Computed values

Q: What does r2SCAN+rVV10 give for the etch step (*Ge)3GeF + HF(g) → (*Ge)2GeF2 + *GeH (HF breaking the Ge-Ge back bond) on F/Ge(111) at a coverage of one F on every top-layer Ge atom (simulation box with 1.25 nm² in-plane area)?
A: The interatomic distance between the newly bonded Ge and F atoms in the product is 1.74 angstrom and the interatomic distance between the newly bonded Ge and H atoms in the product is 1.54 angstrom.

Q: What does r2SCAN+rVV10 give for the etch step (*Ge)2(*SiF)GeF + F2(g) → (*Ge)(*SiF)GeF2 + *GeF (F2 breaking the Ge-Ge back bond) on Si0.5Ge0.5(100)-(2×1), with one F on each dimer atom (1.22 nm² cell) (remark: one random arrangement of the alloy)?
A: The length of the new Ge-F bond in the product (shorter of two) is 1.72 Å and the length of the new Ge-F bond in the product (longer of two) is 1.80 Å.